{"formula": "perovskite phase of LaYbO3", "case": "fully relaxed, space group Pnma", "xc": "r2SCAN+rVV10", "remark": "not checked against measurements", "effective number of neighbours coordinating ytterbium": 6, "maximum ytterbium offset with respect to its site in the ideal structure [Å]": 0.00, "maximum oxygen offset with respect to its site in the ideal structure [Å]": 0.75}
{"formula": "monoclinic Hf0.5Zr0.5O2, space group P21/c, doped with ytterbium (12.5% of cation sites) and containing 3.12% compensating oxygen vacancies", "case": "cell and ions relaxed to zero stress, single Hf14Zr14Yb4O62 SQS cell", "xc": "r2SCAN+rVV10", "effective number of nearest neighbors of Yb": 6.5, "d_mean(Yb), bond length [Å]": 2.231, "effective number of nearest neighbors of Hf": 6.5, "d_mean(Hf), bond length [Å]": 2.118, "effective number of nearest neighbors of Zr": 6.6, "d_mean(Zr), bond length [Å]": 2.137}
{"formula": "monoclinic ZrO2, space group P21/c, doped with ytterbium (6.25% of cation sites) and containing 1.56% compensating oxygen vacancies", "case": "cell and ions relaxed to zero stress, single Zr30Yb2O63 SQS cell", "xc": "r2SCAN+rVV10", "effective number of nearest neighbors of Yb": 6.3, "d_mean(Yb), bond length [Å]": 2.216, "effective number of nearest neighbors of Zr": 6.6, "d_mean(Zr), bond length [Å]": 2.141, "effective number of nearest neighbors of O": 3.4, "d_mean(O), bond length [Å]": 2.145}
{"formula": "Yb:HfO2 in the antipolar Pbca phase, 18.8 cation% Yb, with compensating V_O on 4.69% of O sites", "case": "cell and ions relaxed to zero stress, single Hf26Yb6O61 SQS cell", "xc": "r2SCAN+rVV10", "remark": "the antipolar phase is strongly distorted", "effective number of nearest neighbors of Yb": 6.6, "d_mean(Yb), bond length [Å]": 2.265, "effective number of nearest neighbors of Hf": 6.6, "d_mean(Hf), bond length [Å]": 2.124, "effective number of nearest neighbors of O": 3.4, "d_mean(O), bond length [Å]": 2.143}